DFT results

1. monoclinic HfO2 (space group P21/c), Ca on Hf's site, charge -1, spin 1/2, about C1 symmetry, nucleus: O with 2 Hf at 1.96 to 2.04 Å and 1 Ca at 2.20 Å, 2.93 Å from the atom with the most spin: HSE06 hybrid DFT (remark: this charge is never the stable one) ¹⁷O principal hyperfine coupling constant (smallest in magnitude) -0.63 MHz, intermediate-magnitude principal value of the ¹⁷O hyperfine tensor -0.70 MHz, principal component of A(¹⁷O) with the largest absolute value -9.64 MHz, core spin-polarisation contribution to A_iso(¹⁷O) 2.29 MHz